Cd2 S1 Se3 Sn1 (Cm, monoclinic), uniaxial strain ∥ [001]: +3.6%, transverse dimensions constant / r²SCAN / strain energy per atom: 5.744 meV/atom / σ$_{uniaxial}$ (tensile > 0): 1.901 GPa
hexagonal diamond elemental silicon, under +1.5% shear between [0001] and [1-100] / PET-OMat-S (machine-learned potential) / strain energy per atom: 0.776 meV/atom / τ: 0.816 GPa
Cd2 Hg2 S3 Se1 (Pm, monoclinic), (010)-plane biaxial strain: -0.75% / LDA / strain energy per atom: 0.670 meV/atom / ⟨σ$_{∥}$⟩ (tension positive): -0.566 GPa
ordered InAs$_{0.2}$Sb$_{0.8}$ (R3m, rhombohedral), (0001)-plane biaxial strain: +1.5% / r²SCAN / strain energy per atom: 4.399 meV/atom / ⟨σ$_{∥}$⟩ (tension positive): 1.373 GPa
As4 Hf2 Pd1 (P-4m2, tetragonal), under +1.5% shear between [110] and [001] / PET-OMAD-S (machine-learned potential) / strain energy per atom: 0.778 meV/atom / τ: 0.914 GPa
Ta2Mn3Al (Cmmm), +1.2% biaxial strain in the (001) plane / MACE-MPA-0 (machine-learned potential) / strain energy per atom: 4.528 meV/atom / ⟨σ$_{∥}$⟩ (tension positive): 4.301 GPa
Y2Cu4As5 (I4/mmm), +1.6% uniaxial strain along [110], other dimensions held / PET-MAD-S 1.6 (machine-learned potential) / strain energy per atom: 2.038 meV/atom / σ$_{uniaxial}$ (tensile > 0): 2.241 GPa
Hg2CuTi-type Mn$_{2}$CoGe, uniaxial strain ∥ [110]: +3.6%, transverse dimensions constant / MACE-MPA-0 (machine-learned potential) / strain energy per atom: 13.30 meV/atom / σ$_{uniaxial}$ (tensile > 0): 9.537 GPa
tetragonal dimolybdenum nitride, under +3.6% shear between [110] and [001] / MACE-MPA-0 (machine-learned potential) / strain energy per atom: 2.501 meV/atom / τ: 1.856 GPa
Hg3 Te7 Zn4 (R3m, rhombohedral), (0001)-plane biaxial strain: -3% / MACE-MPA-0 (machine-learned potential) / strain energy per atom: 15.55 meV/atom / ⟨σ$_{∥}$⟩ (tension positive): -2.628 GPa
CsCl-type PdIn, (110)-plane biaxial strain: +3.6% / PET-OMat-S (machine-learned potential) / strain energy per atom: 18.64 meV/atom / ⟨σ$_{∥}$⟩ (tension positive): 4.165 GPa
Mo4 Si3 W1 (I4/mcm, tetragonal), under +1.5% shear between [100] and [001] / PET-OMat-S (machine-learned potential) / strain energy per atom: 0.999 meV/atom / τ: 1.479 GPa
Ga6N2P3As (P3m1), +3% shear strain between [1-100] and [0001] / r²SCAN / strain energy per atom: 2.522 meV/atom / τ: 1.509 GPa
manganese tetraboride (Pnnm, orthorhombic), uniaxial strain ε = +1.5% along [001] / MACE-MPA-0 (machine-learned potential) / strain energy per atom: 1.453 meV/atom / σ$_{uniaxial}$ (tensile > 0): 4.216 GPa
orthorhombic tridymite (silicon(IV) oxide) (C222$_{1}$, orthorhombic), uniaxial strain ε = -1% along [100] / PET-OMat-S (machine-learned potential) / strain energy per atom: 0.297 meV/atom / σ$_{uniaxial}$ (tensile > 0): -0.597 GPa
Hg3 Se4 Te2 Zn3 (Cm, monoclinic), under biaxial strain of +1.6% in the (100) plane, other dimensions fixed / Stillinger-Weber (force field) / strain energy per atom: 5.410 meV/atom / ⟨σ$_{∥}$⟩ (tension positive): 1.931 GPa
NbCr3Al2C2 (P3m1), -1% biaxial strain in the (0001) plane / r²SCAN / strain energy per atom: 2.904 meV/atom / ⟨σ$_{∥}$⟩ (tension positive): -3.978 GPa
tin(IV) oxide (I4/m, tetragonal), under +3.38% shear between [100] and [001] / r²SCAN / strain energy per atom: 3.460 meV/atom / τ: 2.147 GPa
Al5 As1 Ga1 P5 (P3m1, trigonal), (0001)-plane biaxial strain: -3.6% / GFN1-xTB (tight binding) / strain energy per atom: 29.10 meV/atom / ⟨σ$_{∥}$⟩ (tension positive): -6.342 GPa
Ga3 Ge2 O14 Sr3 Ta1 (P321, trigonal), (0001)-plane biaxial strain: +3% / GGA-PBEsol / strain energy per atom: 10.97 meV/atom / ⟨σ$_{∥}$⟩ (tension positive): 4.189 GPa
B2 Ga5 In1 P8 (R3m, rhombohedral), uniaxial strain ∥ [0001]: +1.6%, transverse dimensions constant / r²SCAN / strain energy per atom: 3.196 meV/atom / σ$_{uniaxial}$ (tensile > 0): 3.430 GPa
Al1 As1 Ga1 P1 (Pmm2, orthorhombic), (001)-plane biaxial strain: -2% / MS2 / strain energy per atom: 7.481 meV/atom / ⟨σ$_{∥}$⟩ (tension positive): -2.813 GPa
ordered GaTe$_{0.5}$S$_{0.5}$ (P-3m1, trigonal), uniaxial strain ε = +0.8% along [1-100] / r2SCAN+D3(BJ) / strain energy per atom: 0.406 meV/atom / σ$_{uniaxial}$ (tensile > 0): 0.722 GPa
D0a TaNi$_{3}$, (001)-plane biaxial strain: -0.5% / EAM (force field) / strain energy per atom: 0.620 meV/atom / ⟨σ$_{∥}$⟩ (tension positive): -1.669 GPa